DFT results

formula; space group; functional; E_form [eV per atom]
Cd1 Se2 Te2 Zn3; Pm, no. 6; r²SCAN; -0.66